Computed values

## MgSnSi2O7 (space group C2)
SevenNet-l3i5 (machine-learned potential) results
lowest zone-center optical phonon frequency (negative if imaginary): 90.35 cm-1

## Mo (molybdenum)
DFT (PBEsol) results
density of states within about 0.2 eV of the Fermi energy: 0.631 states/eV per atom
average electron speed at the Fermi level: 7.742 10⁵ m/s

## CaMg2Bi2 (space group P-3m1), -4.5% [11-20] uniaxial strain
WC results
remark: without LO-TO splitting
highest optical phonon frequency at Γ: 238 cm-1

## CaPbHf2O6 (space group Amm2)
DFT (PBE) results
atomic volume: 13.8 Å³/atom

## HfZrBr4Cl4 (space group P2)
PBE+D3(BJ) results
lattice constant a: 6.338 Å
b-axis length: 7.652 Å
lattice parameter c: 6.444 Å
theoretical density: 4.040 g/cc
average nearest-neighbour interatomic distance: 2.465 Å
angle β between the conventional lattice vectors a and c: 105.9 °

## Sr2ScCoO5 (space group Ima2)
PBE+U results
magnetic moment: 0.00 μB/atom

## WRuN (space group P4/nmm), +2.4% uniaxial strain along [100]
PET-OMat-S (machine-learned potential) results
energy relative to the unstrained structure: 9.665 meV/atom
stress along the uniaxial loading direction (positive for tension): 10.66 GPa

## NaMgNdHg (space group F-43m)
DFT (PBEsol) results
remark: not the ground state
lattice constant a: 7.476 Å
theoretical density: 6.233 g/cc
average nearest-neighbour interatomic distance: 3.237 Å